Computed values

O vacancy near the interface of HfO2/SiO2 on Si(001), a-HfO2 region, 1.8 Å from interface 3 (second interface of SiO2 with HfO2), 3-fold coordinated to Hf by HSE06 (remark: one site in one model; a lower structure may be missing; this method missed its lab check) -> Fermi energy relative to the Si VBM at which charge states +2 and +1 are equally stable 0.92 eV, thermodynamic transition level (+2/+1), energy below the conduction band minimum of Si 0.20 eV, E(+2/+1) − EV, with EV of amorphous HfO2 4.14 eV, (+2/+1) charge transition level below the CBM of amorphous HfO2 1.41 eV, E(+2/+1) − EV, with EV of amorphous SiO2 4.78 eV, (+2/+1) charge transition level below the CBM of amorphous SiO2 2.69 eV
P at the Si site with added H near the SiO2/Si(001) interface, interface structure 3, Si side of interface 1, d = 7.7 Å by HISS (remark: one site in one model; a metastable level in HSE06; the passivant doesn't stay bonded at the defect; its depth differs with its charge; the same calculation in HSE06 missed its lab check) -> Fermi energy relative to the Si VBM at which charge states +2 and +1 are equally stable 0.62 eV
regular Si-Si bond with added H and F near the interface of Si4O5N2 on Si(001), Si side of interface 1, d = 1.0 Å by TASK (remark: one site in one model; a metastable level in HSE06; its rebonding leaves an atom further out short of a bond; the defect moves or rebonds away from this site; the same calculation in HSE06 missed its lab check) -> Fermi energy relative to the Si VBM at which charge states +2 and +1 are equally stable 0.39 eV